{"compound": "NbMo2Co3", "space_group": "P-6m2, hexagonal", "method": "PBEsol+DMFT", "largest lasting moment of a d shell in the paramagnet [μB]": 0.381, "largest instantaneous moment of a d shell [μB]": 1.765, "mass enhancement of the quasiparticles": 1.569}
{"compound": "Ta3Nb3Zn2", "space_group": "R32", "system": "1 + 1 superlattice", "method": "PBEsol+DMFT", "largest lasting moment of a d shell in the paramagnet [μB]": 0.191, "largest instantaneous moment of a d shell [μB]": 1.750, "mass enhancement of the quasiparticles": 1.085}
{"compound": "FeRuAlP", "space_group": "Pmm2, orthorhombic", "system": "superlattice period 1 + 1", "method": "PBEsol+DMFT", "largest lasting moment of a d shell in the paramagnet [μB]": 0.745, "largest instantaneous moment of a d shell [μB]": 1.828, "mass enhancement of the quasiparticles": 1.638}
{"compound": "ZrPdPtGe2", "space_group": "I-4m2", "method": "PBEsol+DMFT", "largest lasting moment of a d shell in the paramagnet [μB]": 0.020, "largest instantaneous moment of a d shell [μB]": 0.732, "mass enhancement of the quasiparticles": 1.007}